Calculations on AgAuSn2Sb2 [P-4m2] with HISS yield a cell volume per atom of 26.2 Å3/atom.